{"formula": "AgInAu2", "sg": "Pmm2", "xc": "optB88-vdW", "density of states within about 0.2 eV of the Fermi energy [states/eV per atom]": 0.334, "Fermi-surface average of vF [10⁵ m/s]": 9.910}
{"formula": "MoRu", "sg": "Pm3̄m, #221", "xc": "DFT (LDA)", "remark": "doubtful", "density of states within about 0.2 eV of the Fermi energy [states/eV per atom]": 2.150, "largest single-site spin moment (m_max) [Bohr magnetons]": 0.000}
{"formula": "ZrTi₂NbN₄", "sg": "R3m, #160", "xc": "DFT (LDA)", "density of states within about 0.2 eV of the Fermi energy [states/eV per atom]": 0.400}
{"formula": "Ba2TiNbO6", "sg": "Fm-3m", "xc": "DFT (LDA)", "density of states within about 0.2 eV of the Fermi energy [states/eV per atom]": 0.214}
{"formula": "Ag₂Cu₃Zn", "sg": "P4/mmm, #123", "xc": "DFT-HSE06", "density of states within about 0.2 eV of the Fermi energy [states/eV per atom]": 0.249}
{"formula": "ScZrSi₄", "sg": "F4̄3m, #216", "xc": "DFT (LDA)", "density of states within about 0.2 eV of the Fermi energy [states/eV per atom]": 0.667}
{"formula": "La2Al3Si", "sg": "Pmm2", "xc": "PBEsol+D3(BJ)", "remark": "doubtful", "density of states within about 0.2 eV of the Fermi energy [states/eV per atom]": 0.400}
{"formula": "BaSbAs", "sg": "Amm2, #38", "case": "at 4.5 GPa", "xc": "HSEsol", "remark": "doubtful", "density of states within about 0.2 eV of the Fermi energy [states/eV per atom]": 0.305}
{"formula": "anti-CdCl2-type Y₂C", "case": "ε_biax = +1.6% in the (0001) plane", "xc": "BEEF-vdW", "density of states within about 0.2 eV of the Fermi energy [states/eV per atom]": 0.944, "Fermi-surface average of vF [10⁵ m/s]": 1.949, "energy relative to the unstrained structure [meV atom⁻¹]": 6.507, "average of the two in-plane principal stresses (tension taken as positive) [GPa]": 2.793}
{"formula": "Hf2WSi6", "sg": "C222", "xc": "HISS", "density of states within about 0.2 eV of the Fermi energy [states/eV per atom]": 0.173}
{"formula": "V₂FePd₅", "sg": "I4/mmm, #139", "case": "lattice fixed to that of Co₂FePd₅", "xc": "DFT-PBEsol", "density of states within about 0.2 eV of the Fermi energy [states/eV per atom]": 1.016, "spin polarisation near the Fermi level [%]": -19.80, "largest single-site spin moment (m_max) [Bohr magnetons]": 3.196}
{"formula": "SrMgZn₂Al₂", "sg": "P3̄m1, #164", "xc": "GAM", "remark": "doubtful: it relaxed to a cell whose proportions differ from the given one's by over 8%", "density of states within about 0.2 eV of the Fermi energy [states/eV per atom]": 0.390}
{"formula": "PdNiAs", "sg": "P6̄2m, #189", "xc": "DFT (LDA)", "density of states within about 0.2 eV of the Fermi energy [states/eV per atom]": 0.639}
{"formula": "BaGeO", "sg": "R3̄m, #166", "case": "lattice fixed to that of BaGeF", "xc": "HSE12s", "density of states within about 0.2 eV of the Fermi energy [states/eV per atom]": 0.162}
{"formula": "C15 TiCo2", "sg": "Fd-3m", "case": "+5.4% shear strain between [001] and [110]", "xc": "DFT (LDA)", "density of states within about 0.2 eV of the Fermi energy [states/eV per atom]": 1.411}
{"formula": "Pb₅C₂Ge₂Sn", "sg": "R3m, #160", "xc": "DFT-PBEsol", "density of states within about 0.2 eV of the Fermi energy [states/eV per atom]": 0.457}
{"formula": "Hf₃NiN", "sg": "Cmcm, #63", "xc": "optB88-vdW", "density of states within about 0.2 eV of the Fermi energy [states/eV per atom]": 0.447}
{"formula": "TiPtPd2", "sg": "P4/mmm", "case": "on the lattice of HfPtPd2", "xc": "DFT-r2SCAN", "density of states within about 0.2 eV of the Fermi energy [states/eV per atom]": 0.448, "Fermi-surface average of vF [10⁵ m/s]": 2.324, "free-carrier plasma energy averaged over all directions [eV]": 2.553, "in-plane Drude plasma frequency [eV]": 2.604, "Drude plasma frequency for light polarized along c [eV]": 2.449, "directionally averaged resistivity–mean free path product [10⁻¹⁶ Ω m²]": 37.22}
{"formula": "LaNiRuSn₂", "sg": "I4̄m2, #119", "xc": "BLYP", "density of states within about 0.2 eV of the Fermi energy [states/eV per atom]": 0.857}
{"formula": "V₄WC₄", "sg": "I4/m, #87", "xc": "DFT-HSE06", "density of states within about 0.2 eV of the Fermi energy [states/eV per atom]": 0.353}
{"formula": "TiNi", "sg": "Pmma, #51", "case": "lattice fixed to that of TiPd", "xc": "DFT-HSE06", "density of states within about 0.2 eV of the Fermi energy [states/eV per atom]": 0.724, "Fermi-surface average of vF [10⁵ m/s]": 2.793}
{"formula": "Fe₅In", "sg": "P3̄m1, #164", "xc": "optB88-vdW", "density of states within about 0.2 eV of the Fermi energy [states/eV per atom]": 0.706, "spin polarisation near the Fermi level [%]": -21.21, "largest single-site spin moment (m_max) [Bohr magnetons]": 2.433}
{"formula": "ScPt₆In", "sg": "P4/mmm, #123", "xc": "DFT (LDA)", "density of states within about 0.2 eV of the Fermi energy [states/eV per atom]": 0.643}
{"formula": "MnAu5", "sg": "Cmmm", "xc": "HSE03", "density of states within about 0.2 eV of the Fermi energy [states/eV per atom]": 0.286, "spin polarisation near the Fermi level [%]": -14.41, "largest single-site spin moment (m_max) [Bohr magnetons]": 4.608}
{"formula": "Ir₄Cu₃", "sg": "R3, #146", "xc": "DFT-PBEsol", "density of states within about 0.2 eV of the Fermi energy [states/eV per atom]": 0.966}
{"formula": "MgLaAgIn", "sg": "F-43m", "xc": "DFT-HSE06", "density of states within about 0.2 eV of the Fermi energy [states/eV per atom]": 0.345, "Fermi-surface average of vF [10⁵ m/s]": 7.783}
{"formula": "Sr₂MgAlIn₂", "sg": "Cm, #8", "case": "uniaxial [010] strain of +1.5%", "xc": "r²SCAN+D3(BJ)", "density of states within about 0.2 eV of the Fermi energy [states/eV per atom]": 0.379, "energy relative to the unstrained structure [meV atom⁻¹]": 1.516, "axial stress under uniaxial loading (tensile positive) [GPa]": 1.070}
{"formula": "PbSi₃CGe₃", "sg": "Pmm2, #25", "xc": "DFT (LDA)", "density of states within about 0.2 eV of the Fermi energy [states/eV per atom]": 0.024}
{"formula": "Ta₄Nb₃", "sg": "P6/mmm, #191", "case": "ε_biax = -2.4% in the (0001) plane", "xc": "DFT-r2SCAN", "density of states within about 0.2 eV of the Fermi energy [states/eV per atom]": 0.777, "energy relative to the unstrained structure [meV atom⁻¹]": 21.94, "average of the two in-plane principal stresses (tension taken as positive) [GPa]": -8.960}
{"formula": "ZrTiSe4", "sg": "P2/m", "case": "-3% uniaxial strain along [010], other dimensions held", "xc": "r²SCAN+D3(BJ)", "density of states within about 0.2 eV of the Fermi energy [states/eV per atom]": 0.129, "energy relative to the unstrained structure [meV atom⁻¹]": 8.291, "axial stress under uniaxial loading (tensile positive) [GPa]": -3.763}
{"formula": "VInO₂", "sg": "R3̄m, #166", "xc": "DFT-PBEsol", "density of states within about 0.2 eV of the Fermi energy [states/eV per atom]": 0.811, "Fermi-surface average of vF [10⁵ m/s]": 2.067, "spin polarisation near the Fermi level [%]": 83.06, "largest single-site spin moment (m_max) [Bohr magnetons]": 1.354}
{"formula": "LaCu", "sg": "R3̄m, #166", "case": "lattice fixed to that of SrCu", "xc": "DFT-r2SCAN", "density of states within about 0.2 eV of the Fermi energy [states/eV per atom]": 0.956, "Drude plasma frequency for light polarized along c [eV]": 1.893, "directionally averaged resistivity–mean free path product [10⁻¹⁶ Ω m²]": 22.82, "ab-plane ρ × λ [10⁻¹⁶ Ω m²]": 20.12, "ρλ along the c-axis [10⁻¹⁶ Ω m²]": 31.16}